Computed values

In2RuO6 (I-42m) by r²SCAN → density 6.15 g/cm³, energy above competing phases 215 meV/atom, cohesive energy 4.34 eV/atom, states at Fermi level 0.02 per eV per atom
orthorhombic ZrInTbS5 (No. 62) by r²SCAN → density 4.88 g/cm³, energy above competing phases 70 meV/atom
cubic FeGe2 (No. 225) by r²SCAN → density 6.92 g/cm³, energy above competing phases 244 meV/atom, cohesive energy 3.93 eV/atom, states at Fermi level 0.53 per eV per atom; vs expt.: FeGe2 (tetragonal, I4/mcm): density = 7.7 g/cm³
hexagonal Ga5CrTa12C6 (No. 189) by GGA-PBEsol → density 13.16 g/cm³, energy above competing phases 51 meV/atom, states at Fermi level 0.36 per eV per atom
hexagonal GaCo2F7 (No. 194) by r2SCAN+U → density 4.34 g/cm³, energy above competing phases 237 meV/atom
monoclinic NbTaIrO7 (No. 14) by r2SCAN+rVV10 → density 8.45 g/cm³, energy above competing phases 21 meV/atom
TiSbTe4 (P2/c) by r2SCAN+rVV10 → density 6.19 g/cm³, energy above competing phases 57 meV/atom, cohesive energy 3.37 eV/atom, states at Fermi level 0.46 per eV per atom
tetragonal Mn6WSc2 (No. 141) by r²SCAN → density 7.24 g/cm³, energy above competing phases 123 meV/atom, cohesive energy 3.91 eV/atom, states at Fermi level 0.90 per eV per atom